First-principles data

- C26H18Se2 [P-1], at 2 GPa: r²SCAN+D3(BJ) (remark: doubtful: two programs disagree under rVV10) hole mass (harmonic mean over directions) 2.916 m_e
- C11H12FIN4O3 [P1]: r²SCAN+D3(BJ) hole mass (harmonic mean over directions) 2.417 m_e
- B5AlN4P2 [R3], +1% biaxial strain in the (0001) plane: DFT-PBEsol hole mass (harmonic mean over directions) 0.624 m_e, energy relative to the unstrained cell 2.602 meV/atom, mean in-plane stress, positive in tension 4.380 GPa
- RbMgCuTe2 [I-4m2], +3% [110] uniaxial strain, lateral dimensions fixed: DFT-r2SCAN (remark: doubtful) hole mass (harmonic mean over directions) 0.729 m_e